DFT results

| crystal | space group | functional | result |
|---|---|---|---|
| K3LaTh2Te6 | C2/m, No. 12 | r2SCAN+rVV10 | magnitude of C_Q(Th) 175 MHz; highest-frequency Th NQR line 52.5 MHz |
| LaEr3S6 | P2_1/m, No. 11 | r2SCAN | bulk modulus B_0 78 GPa |
| Ca3Ni2Rh2As4 | P-3m1, No. 164 | r2SCAN | ħω_p (intraband, unscreened) 4.24 eV; minimum unscreened ħω_p over polarizations 1.17 eV; first (lowest) plasmon energy 15.47 eV; solar absorptance α_s (opaque) 48 %; T_lum (film thickness 10 nm) 35 %; width of the photon-energy range with hyperbolic dispersion 0.00 eV |
| BaCaGa2Si2 | P63/mmc | r2SCAN | Im ε_inter at ħω = 0.5 eV 14; Im ε_inter at ħω = 0.75 eV 14; Im ε_inter at ħω = 1 eV 18; Im ε_inter at ħω = 1.25 eV 10; Im ε_inter at ħω = 1.5 eV 7.5; Im ε_inter at ħω = 2 eV 13 |